Relaxed structures from a DFT study of MgCp2 adsorbed on Ir(111), with a quarter layer of O in fcc hollows (2×2)

They can include metastable forms and reference structures, such as a clean host or a free molecule. Learned potentials proposed many of the starting structures, and made any amorphous part.

A slab (C10H10Ir64MgO4), relaxed in r2SCAN+rVV10 with the first 32 atoms held:
89
Lattice="10.8437 0 0 -5.4218 9.3909 0 0 0 29" pbc="T T F"
Ir 0 1.565 5
Ir 2.711 1.565 5
Ir 5.422 1.565 5
Ir 8.133 1.565 5
Ir -1.355 3.913 5
Ir 1.355 3.913 5
Ir 4.066 3.913 5
Ir 6.777 3.913 5
Ir -2.711 6.261 5
Ir 0 6.261 5
Ir 2.711 6.261 5
Ir 5.422 6.261 5
Ir -4.066 8.608 5
Ir -1.355 8.608 5
Ir 1.355 8.608 5
Ir 4.066 8.608 5
Ir 1.355 0.783 7.213
Ir 4.066 0.783 7.213
Ir 6.777 0.783 7.213
Ir 9.488 0.783 7.213
Ir 0 3.13 7.213
Ir 2.711 3.13 7.213
Ir 5.422 3.13 7.213
Ir 8.133 3.13 7.213
Ir -1.355 5.478 7.213
Ir 1.355 5.478 7.213
Ir 4.066 5.478 7.213
Ir 6.777 5.478 7.213
Ir -2.711 7.826 7.213
Ir 0 7.826 7.213
Ir 2.711 7.826 7.213
Ir 5.422 7.826 7.213
Ir -1.352 2.349 9.377
Ir 6.778 2.344 9.402
Ir 1.366 2.356 9.405
Ir 4.072 2.361 9.397
Ir -2.707 4.691 9.376
Ir 0.002 4.692 9.382
Ir 2.725 4.687 9.391
Ir 5.414 4.688 9.402
Ir -4.067 7.043 9.38
Ir -1.342 7.04 9.406
Ir 4.061 7.039 9.413
Ir 1.359 7.058 9.406
Ir -2.712 9.387 9.376
Ir 0.012 9.386 9.393
Ir 2.703 9.385 9.409
Ir 5.423 9.385 9.38
Ir 0.055 1.592 11.622
Ir 2.665 1.578 11.599
Ir 5.473 1.602 11.598
Ir 8.092 1.602 11.62
Ir 1.344 3.845 11.608
Ir -1.351 3.912 11.556
Ir 6.789 3.866 11.62
Ir -2.662 6.287 11.63
Ir -0.061 6.282 11.6
Ir 2.775 6.287 11.577
Ir 5.404 6.292 11.616
Ir -4.062 8.609 11.558
Ir -1.372 8.554 11.612
Ir 4.09 8.567 11.637
Ir 4.054 3.918 11.706
Ir 1.356 8.595 11.732
O 4.058 0.779 12.852
O 9.514 0.816 12.858
O 1.321 5.458 12.916
O 6.801 5.478 12.87
H 6.102 0.378 13.71
H 4.988 3.182 13.917
C 4.093 3.82 13.889
C 1.139 8.819 14.009
Mg 2.328 6.631 14.159
H 2.514 2.243 14.271
H -0.715 7.587 14.37
H 5.194 5.691 14.534
C 2.931 3.198 14.552
H 8.562 0.24 14.658
C 4.328 5.056 14.66
C 0.262 7.89 14.719
C 2.315 8.969 14.868
C 2.508 3.983 15.579
C 3.395 5.127 15.671
C 0.882 7.481 15.879
C 2.157 8.17 15.978
H 1.674 3.787 16.237
H 3.407 5.841 16.485
H 0.482 6.792 16.609
H 2.85 8.089 16.804

A slab (C10H10Ir64MgO4), relaxed in r2SCAN+rVV10 with the first 32 atoms held:
89
Lattice="10.8437 0 0 -5.4218 9.3909 0 0 0 29" pbc="T T F"
Ir 0 1.565 5
Ir 2.711 1.565 5
Ir 5.422 1.565 5
Ir 8.133 1.565 5
Ir -1.355 3.913 5
Ir 1.355 3.913 5
Ir 4.066 3.913 5
Ir 6.777 3.913 5
Ir -2.711 6.261 5
Ir 0 6.261 5
Ir 2.711 6.261 5
Ir 5.422 6.261 5
Ir -4.066 8.608 5
Ir -1.355 8.608 5
Ir 1.355 8.608 5
Ir 4.066 8.608 5
Ir 1.355 0.783 7.213
Ir 4.066 0.783 7.213
Ir 6.777 0.783 7.213
Ir 9.488 0.783 7.213
Ir 0 3.13 7.213
Ir 2.711 3.13 7.213
Ir 5.422 3.13 7.213
Ir 8.133 3.13 7.213
Ir -1.355 5.478 7.213
Ir 1.355 5.478 7.213
Ir 4.066 5.478 7.213
Ir 6.777 5.478 7.213
Ir -2.711 7.826 7.213
Ir 0 7.826 7.213
Ir 2.711 7.826 7.213
Ir 5.422 7.826 7.213
Ir 0.006 0.002 9.379
Ir 2.711 0.001 9.38
Ir 5.428 -0.001 9.376
Ir 6.781 2.349 9.401
Ir -1.354 2.358 9.409
Ir 1.357 2.355 9.413
Ir 4.068 2.358 9.402
Ir -2.701 4.688 9.393
Ir -0.011 4.685 9.407
Ir 2.725 4.688 9.391
Ir 5.413 4.684 9.397
Ir -4.064 7.046 9.376
Ir -1.346 7.034 9.406
Ir 1.359 7.043 9.382
Ir 4.064 7.03 9.404
Ir 2.711 9.387 9.377
Ir 0.047 1.566 11.636
Ir 2.675 1.565 11.616
Ir 5.468 1.579 11.62
Ir 8.08 1.582 11.62
Ir 1.365 3.845 11.576
Ir 6.77 3.85 11.597
Ir -2.671 6.303 11.612
Ir -0.05 6.303 11.6
Ir 2.764 6.304 11.608
Ir 5.388 6.294 11.597
Ir 4.071 8.547 11.622
Ir -4.064 8.604 11.558
Ir -1.354 8.555 11.631
Ir 1.358 8.605 11.556
Ir -1.344 3.919 11.733
Ir 4.055 3.921 11.706
O 6.778 5.488 12.85
O 9.472 0.743 12.857
O 4.077 0.765 12.872
O 1.355 5.519 12.916
H 8.139 3.917 13.708
H 5.144 3.447 13.922
C 4.158 3.934 13.888
C -1.656 3.989 14.015
Mg 0.823 4.062 14.153
H 4.796 6.074 14.261
H -1.513 6.209 14.392
H 3.038 2.079 14.547
C 4.152 5.255 14.543
H 9.483 1.846 14.65
C 3.18 3.145 14.663
C -1.288 5.209 14.733
C -1.199 2.89 14.867
C 3.255 5.264 15.565
C 2.671 3.941 15.666
C -0.624 4.866 15.891
C -0.582 3.417 15.979
H 3.028 6.097 16.215
H 2.046 3.599 16.482
H -0.224 5.551 16.625
H -0.162 2.85 16.799
